Calculations on a surface Hf atom (bonded to 5 O and N, and to Cl of the adsorbate; 1.2 Å below the adsorbate-free surface's top heavy atom) beside reacted SiMe3Cl (split into C3H9Si (on N) and Cl (on Hf)) on aminated monoclinic HfO2(001), with 3.8 bridging NH2 and 3.8 bridging OH per nm² (coverage 0.95 per nm²) with r²SCAN ΔSCF on r²SCAN+rVV10 geometries (remark: its lab check passed, but had no case like this; the surface is metastable, as it has a lower form; other products may be lower; less sure for a transition metal in a compound) yield a Hf 4f7/2 core-level shift with respect to the substrate line of -0.23 eV, a Hf 4f7/2 initial-state shift vs. the substrate line of -0.34 eV and a core-hole screening contribution to the Hf 4f7/2 BE shift relative to the substrate signal of 0.11 eV.